| Compound | Case | Method | Remark | Calculated mean energy of the S p level in the gap (above the valence band edge) [eV] | Calculated bottom of the S p level in the gap (above the valence band edge) [eV] | Calculated top of the S p level in the gap (above the valence band edge) [eV] | Electron filling of the sulfur p level in the bandgap [%] | Share on S of the S p level in the gap [%] |
|---|---|---|---|---|---|---|---|---|
| β-Ga$_2$O$_3$ (C2/m) with substitutional S_O at a concentration of 1.6×10²¹ cm⁻³ (2.78% of O sites) | periodic array of neutral dopants, site beside 3 Ga (1 of them tetrahedral), at the undoped r2SCAN lattice, no spin-orbit coupling | TASK on r2SCAN geometries | not checked against measurements; the valence band edge is ill-defined | 0.39 | 0.21 | 0.52 | 100 | 32 |
| P42/mnm SnO$_2$ with [S_O] = 1.7×10²¹ cm⁻³ (3.12% of O sites) | periodic array of neutral dopants, at the undoped r2SCAN lattice, site symmetry m, no spin-orbit coupling | TASK on r2SCAN geometries | not checked against measurements; another form is close in energy, and other methods may prefer it; the valence band edge is ill-defined | 0.40 | 0.37 | 0.44 | 100 | 47 |